Calculated properties

compound; case; method; result
β-Si3N4; oxygen–carbon defect pair (O_i–C_N), charge +1, Cs symmetry, atom: the defect's O, with 1 C and 1 Si as neighbours; DFT-r2SCAN; "highest single-atom vibrational wavenumber with all other atoms frozen 1276 cm-1; second-highest vibrational wavenumber from the single-atom partial Hessian (all other atoms frozen) 439 cm-1; Einstein wavenumber along the softest principal axis (all other atoms fixed) 309 cm-1"
the reaction Mo(NH)(CO)2* → Mo(NH)(CO)* + CO* on Mo/N-terminated β-Mo2N(001); -; RPBE//rev-vdW-DF2; activation barrier relative to the adsorbed reactant 0.78 eV